Calculations on Ta [#229] (constant hydrostatic P = 4 GPa, tension ∥ [111], other σij relaxed, σ and ε referenced to the state under P alone) with RPBE yield a true tensile stress (at 10% tensile strain) of 12.6 GPa, a true tensile stress (at 12.5% tensile strain) of 14.5 GPa, a true tensile stress (at 15% tensile strain) of 17.1 GPa, a true tensile stress (at 17.5% tensile strain) of 19.5 GPa and a true tensile stress (at 20% tensile strain) of 21.9 GPa.
With DFT-r2SCAN, we obtain for Cu [#225] (constant hydrostatic P = −2 GPa, tension ∥ [111], other σij relaxed, σ and ε referenced to the state under P alone) (remark: past the first instability in r2SCAN) a true tensile stress (at 12.5% tensile strain) of 18.8 GPa, a true tensile stress (at 15% tensile strain) of 20.5 GPa, a true tensile stress (at 15.6% tensile strain) of 20.7 GPa, a true tensile stress (at 16.2% tensile strain) of 21.0 GPa, a true tensile stress (at 17.5% tensile strain) of 21.4 GPa and a true tensile stress (at 20% tensile strain) of 22.0 GPa.
Calculations on RuAl [#221] (constant hydrostatic P = −2 GPa, tension ∥ [111], other σij relaxed, σ and ε referenced to the state under P alone) with DFT-r2SCAN (remark: run without spin, though a magnetic state lies lower at the highest stress; past the first instability in r2SCAN) yield a true tensile stress (at 15% tensile strain) of 23.4 GPa, a true tensile stress (at 17.5% tensile strain) of 23.7 GPa, a true tensile stress (at 20% tensile strain) of 23.5 GPa and a true tensile stress (at 22.5% tensile strain) of 23.2 GPa.
Calculations on AlN [#186] (hexagonal wurtzite, hydrostatic pressure held at 4 GPa, stretched along [0001], other stresses kept at their hydrostatic values, stress and strain zeroed after pressurization) with DFT-r2SCAN yield a true tensile stress (at 15% tensile strain) of 46.9 GPa, a true tensile stress (at 17.5% tensile strain) of 47.6 GPa, a true tensile stress (at 18.8% tensile strain) of 46.6 GPa and a true tensile stress (at 20% tensile strain) of 44.8 GPa.